Simulation summary

Ru(0001) surface with a 1/4 ML p(2×2) oxygen adlayer in hcp hollow sites, Pt atom (bonded to 4 C, and to 3 Ru of the surface) of intact adsorbed Pt(MeCp)Me3, adsorbate coverage of 0.99 per nm² / PBEsol ΔSCF on r²SCAN+rVV10 geometries (remark: its lab check passed, but had no case like this; partly dissociated, with a bond stretched by over 18%; its calibration, in a metal, may not carry over; less sure for a transition metal in a compound) / core-level Pt 4f7/2 binding energy (from the Fermi level, calibrated to one measured line) 72.08 eV